Within Boltzmann equation in the hybrid HSE06, V2O3F in Pmma (temperature: 300) (remark: without scattering by spins) is found to have a mean phonon thermal conductivity at 300 K from Boltzmann transport with the HSE06 hybrid functional of 20.43 W/(m K), a κL along the lowest-κL direction (HSE06, 300 K) of 8.55 W/(m K) and a lattice thermal conductivity anisotropy κ_max/κ_min at 300 K (HSE06) of 3.7.
Within DFT (r2SCAN), Nb₅Ti₃Ba₂O₁₂ in P4mm is found to have a transport spin polarisation Pt (negative for minority spin) of 0.00 %, a lowest plasma frequency ωp along any direction of 1.41 eV, a plasma frequency maximized over polarization directions of 2.47 eV, a resistivity–MFP product of 31.6 10⁻¹⁶ Ω m², a ρλ along the best axis of 26.2 10⁻¹⁶ Ω m² and a ρ × λ (worst-case axis) of 53.8 10⁻¹⁶ Ω m².
Within r2SCAN+rVV10, ZnCd₂LaP₃ in P6₃/mmc is found to have an average volume per atom of 22.9 Å³/atom.
antiferroelectric orthorhombic lead hafnate was studied in DFT (r2SCAN), where its formation enthalpy equals -2.76 eV/atom.
Within HSEsol, Ta₂Sc₂SrBa₃O₁₂ in Pn-3m is found to have a formation enthalpy of -3.42 eV/atom.
Within DFT (r2SCAN), Zn₂Ag₃Fe₃ in P4/mmm is found to have an average volume per atom of 14.3 Å³/atom.
Within phonons alone in r2SCAN, at 300 K, AlBe₁₆Pd₄Li₃ in P-43m (spin-orbit: if heavy) is found to have a resistivity due to electron-phonon scattering at 300 K of 13.89 uOhm cm and a conduction-electron mean free path at 300 K calculated with r2SCAN plus any correction for spin-orbit interaction of 14.7 nm.
HfY₂N₃ in C2/m was studied in DFT (r2SCAN), where its average volume per atom equals 13.4 Å³/atom.
Within r2SCAN+U, a (010)-oriented surface of Cu₂La₄O₉ in Pbcn is found to have an ionisation energy of 5.31 eV.
Nb₂TiHfO₆N₂ in P-1 was studied in DFT (r2SCAN), where its ρ_calc equals 6.94 g/cm3.
Within DFT (r2SCAN), AgMg2ScS4 in P2/m is found to have a shear modulus μ of 41 GPa and an E-modulus of 106 GPa.
Within phonons at Γ and the response to a field (r2SCAN+rVV10), bismuth copper oxyselenide in P4/nmm (temperature: 600, bands: hse06, carriers: holes, doping: 19) is found to have a static permittivity entered in the AMSET transport calculation of 75.5 and a ħω_po of 29 meV.